First-principles data

At the r²SCAN+rVV10//rev-vdW-DF2 level, the reaction Ir(CH2CHCHCH2)Cp(g) + 9 HCOOH(g) → Ir(s) + 18 CO(g) + 29/2 H2(g) (remark: this method missed its lab check, putting depositions too far uphill) shows a ΔE_el for the reaction of 22.34 eV, a reaction free energy ΔG(T = 200 °C, p_i = 1 bar for each gas) of 3.69 eV, a reaction free energy ΔG(T = 300 °C, p_i = 1 bar for each gas) of 0.59 eV and a reaction free energy ΔG(T = 400 °C, p_i = 1 bar for each gas) of -2.54 eV.